{"formula": "PtCoNi2Ge2Si2", "sg": "Pm", "case": "-1% biaxial strain in the (010) plane", "xc": "r2SCAN meta-GGA", "near-Fermi-level density of states (DOS, window half-width ≈ 0.2 eV) [states/eV per atom]": 0.278}
{"formula": "V5B2Si", "sg": "I4/mcm", "case": "+3% uniaxial strain along [110], other dimensions held", "xc": "vdW-DF-cx", "near-Fermi-level density of states (DOS, window half-width ≈ 0.4 eV) [states/eV per atom]": 0.494}
{"formula": "Br1 N1 Re1", "sg": "P-6m2", "xc": "r2SCAN meta-GGA", "calculated bandgap energy [eV]": 0.0}
{"formula": "fluorite calcium fluoride", "case": "+1% uniaxial strain along [001]", "xc": "DFT (PBE)", "minimum optical phonon frequency ω_min at the Γ point (imaginary modes negative) [cm⁻¹]": 229.8}